First-principles data

tetragonal Fe2MnAl intermetallic (I4/mmm), (100) facet by r2SCAN -> γ_surf 1.94 J/m^2
hexagonal BaIr2In3 intermetallic (P6/mmm), (10-11) facet by r²SCAN+rVV10 (remark: perhaps lowered by a distortion) -> γ_surf 0.95 J/m^2
ZrMoN2 (Pnma), (012) surface by r2SCAN -> γ_surf 2.17 J/m^2
Ca2IrO5 (Pnma), (101) surface by r²SCAN+rVV10 (remark: perhaps lowered by a distortion) -> γ_surf 1.06 J/m^2
orthorhombic Y3Pd intermetallic (Pnma), (031) facet by r2SCAN -> γ_surf 1.07 J/m^2
orthorhombic Cd4Te3Se (Pmn2_1), (230) facet by r²SCAN+rVV10 -> γ_surf 0.35 J/m^2
monoclinic strontium selenite (P2_1/m), (11-1) facet by r2SCAN -> γ_surf 0.33 J/m^2
tetragonal magnesium thioaluminate (I-4), (100) facet by r2SCAN -> γ_surf 0.74 J/m^2
tetragonal Ta5Ga3 intermetallic (I4/mcm), (112) facet by r2SCAN -> γ_surf 2.37 J/m^2
stannite GaZn2CuS4, (001) facet by r2SCAN -> γ_surf 0.77 J/m^2
PbSb2O6-type strontium metaantimonate (P-31m), (0001) facet by r2SCAN -> γ_surf 0.92 J/m^2
monoclinic TaBiBa2O6, (20-1) facet by r2SCAN -> γ_surf 0.71 J/m^2
perovskite RhTbO3, (010) facet by r²SCAN+U (remark: may be polar) -> γ_surf 2.16 J/m^2
trigonal hafnium manganese antimonide (HfMnSb2) (P-3m1), (01-12) facet by PBEsol -> γ_surf 1.08 J/m^2
cubic HfZn intermetallic (Pm-3m), (111) facet by r2SCAN -> γ_surf 2.10 J/m^2
S2N2 (P21/c), (010) surface by r²SCAN+rVV10 -> γ_surf 0.18 J/m^2